{"compound": "Fe-Ni-Zn compound FeNiZn2", "space_group": "P4/mmm", "system": "(1 1 0) surface plane, 7.4-Å-thick slab", "method": "DFT-LDA", "work function [eV]": 4.18}
{"compound": "sodium chromium fluoride Na2CrF4", "space_group": "P2_1/c", "system": "(0 1 0) surface plane, 14.0-Å-thick slab", "method": "vdW-DF-C09", "largest spin moment on one atom [μB]": 3.679}
{"compound": "yttrium platinum silicide Y2PtSi", "system": "(001) slab, ≈7-Å-thick layer with the outermost Y substituted by Sc, indices in the ordered crystal's lattice basis", "method": "r²SCAN", "density of states within about 0.2 eV of the Fermi level [states/eV per atom]": 0.377}
{"compound": "Mg4Zr4PdAu3In4", "space_group": "P-43m", "method": "r²SCAN", "reflectance at 589 nm [%]": 43.19, "refractive index at 589 nm": 2.974, "extinction coefficient at 589 nm": 2.269, "refractive index at 193 nm": 1.325, "extinction coefficient at 193 nm": 2.600}
{"compound": "ScSbS3", "space_group": "C2/m", "method": "rev-vdW-DF2", "hole mass (harmonic mean over directions) [m_e]": 0.872}
{"compound": "Hf2Zr2Nb3N7", "space_group": "C2/m", "system": "(001) surface, 14.0 Å film", "method": "HSE", "work function [eV]": 2.49}
{"compound": "antifluorite Mg2Ge", "space_group": "Fm-3m", "system": "(111) surface, 3.7 Å film", "experimental value": "bulk Mg2Ge (antifluorite, Fm-3m): smallest direct gap = 1.64 eV (E0 transition at k = 0, tentative assignment, electroreflectance)", "method": "HSE06@PBE", "calculated smallest direct gap [eV]": 1.216}
{"compound": "TiCoP", "space_group": "Pnma", "system": "(001) surface, 10.2 Å film", "method": "HSE", "remark": "doubtful: it includes the strain energy of another functional's geometry", "surface energy [J/m2]": 2.99}
{"compound": "D0a AlCu3", "system": "substitutional Na on the Al site, 12.5% Na-doped", "method": "HSE12", "density of states within about 0.4 eV of the Fermi level [states/eV per atom]": 0.231}
{"compound": "Nb-Ni compound NbNi2", "space_group": "I4/mmm", "system": "(0 0 1) surface plane, 15.6-Å-thick slab", "method": "MACE-MPA-0 (machine-learned potential)", "surface energy [J/m2]": 2.31}
{"compound": "Ir-Co-Al compound Ir5CoAl4", "system": "(110) slab, approximately 8 Å thick, with Rh on the outermost Co sites", "method": "HSE", "density of states within about 0.2 eV of the Fermi level [states/eV per atom]": 0.328, "largest spin moment on one atom [μB]": 2.541}
{"compound": "Cu3PSe4", "space_group": "Pmn2_1", "system": "substitutional Te on the P site, sublattice concentration 1/4", "method": "HSE", "remark": "doubtful: it includes the strain energy of another functional's geometry", "substitution energy [eV]": 1.92}